r2SCAN+rVV10 run on Rb₂PuI₄Cl₂ [P1̄] finished: volume = 39 Å³ per atom
r²SCAN run on Cu₃SiSe₄ [I4̄2m] finished: shear modulus = 26.8 GPa, Young's modulus = 71.8 GPa, Poisson ratio = 0.34, density = 5.41 g/cm³, hydrostatic bulk modulus = 74.9 GPa, universal anisotropy index = 0.91
r²SCAN run on HfZr₅ intermetallic [Cmmm] finished: electrons outside the atoms per formula unit = 0.03
r2SCAN+rVV10 shifted to the HSE06 gap run on Ca5CdSe6 [C2/m] finished: onset of direct absorption at 1 per μm = 3.01 eV, computed onset above band gap = 0.02 eV, onset of direct absorption at 10 per μm = 3.84 eV, direct absorption at 589 nm = 0.00 per μm, efficiency of an ideal solar cell 0.5 μm thick by direct absorption = 4.4 %